First-principles data

Task: estimate the r²SCAN result for ordered Sn₂.₅Ge₀.₅Pb₂ in Imm2.
Answer: density of states N(E) averaged over approximately E_F ± 0.2 eV 0.114 states/eV per atom

Q: What does rev-vdW-DF2 give for silver arsenide (Ag₃As) in Pmm2?
A: The density of states N(E) averaged over approximately E_F ± 0.2 eV is 0.316 states/eV per atom and the Fermi-surface average of v_F is 7.159 10⁵ m/s.

Q: What does PBEsol give for bismuth ferrite (BiFeO₃) in R3c (-1.5% (0001) biaxial strain, out-of-plane dimension fixed) (remark: not the ground state)?
A: The density of states N(E) averaged over approximately E_F ± 0.2 eV is 0.598 states/eV per atom, the spin polarization around the Fermi energy is -61.19 %, the maximum atom-resolved spin moment is 2.450 Bohr magnetons, the elastic strain energy is 5.628 meV/atom and the mean in-plane stress (negative in compression) is -5.346 GPa.
Experimentally, unstrained BiFeO3 (perovskite, R3c) has an ordered moment of 3.7 μB (for Fe, neutron diffraction).

Task: estimate the LDA result for Pt₃CoHf₂Si₄ in C222 (remark: doubtful: the smearing may have much effect on the result).
Answer: density of states N(E) averaged over approximately E_F ± 0.2 eV 0.654 states/eV per atom, spin polarization around the Fermi energy 2.34 % and maximum atom-resolved spin moment 0.189 Bohr magnetons

Task: estimate the PBEsol result for NbHfO₄ in P-4m2 (uniaxially strained by +3.6% along [001], zero transverse strain).
Answer: density of states N(E) averaged over approximately E_F ± 0.2 eV 0.650 states/eV per atom, elastic strain energy 11.40 meV/atom and uniaxial normal stress (compression negative) 9.468 GPa

Task: estimate the PBEsol result for BiCd₂Br in P3m1.
Answer: density of states N(E) averaged over approximately E_F ± 0.2 eV 0.193 states/eV per atom and Fermi-surface average of v_F 4.407 10⁵ m/s

Q: What does PBEsol give for CuCo₂ in I4/mmm?
A: The density of states N(E) averaged over approximately E_F ± 0.2 eV is 0.964 states/eV per atom, the Fermi-surface average of v_F is 3.358 10⁵ m/s, the spin polarization around the Fermi energy is -67.20 % and the maximum atom-resolved spin moment is 1.616 Bohr magnetons.

Task: estimate the PBE result for a two-dimensional crystal of SnPbGeTe₄ (biaxial in-plane strain ε = +1.6%).
Answer: density of states N(E) averaged over approximately E_F ± 0.2 eV 0.515 states/eV per atom

Q: What does PW91 give for K2NiF4-type distrontium ruthenate ((001) biaxial strain, ε = -4.5%)?
A: The density of states N(E) averaged over approximately E_F ± 0.2 eV is 0.341 states/eV per atom.

Task: estimate the PBEsol result for PtNiFe₆ in P4/mmm.
Answer: density of states N(E) averaged over approximately E_F ± 0.2 eV 0.983 states/eV per atom, spin polarization around the Fermi energy -58.14 % and maximum atom-resolved spin moment 2.676 Bohr magnetons

Task: estimate the LDA (VWN) result for tantalum ditelluride (TaTe₂) in P6₃/mmc.
Answer: density of states N(E) averaged over approximately E_F ± 0.2 eV 0.771 states/eV per atom

Task: estimate the r²SCAN+rVV10 result for Ti₂WV₂C₅ in R-3m.
Answer: density of states N(E) averaged over approximately E_F ± 0.2 eV 0.317 states/eV per atom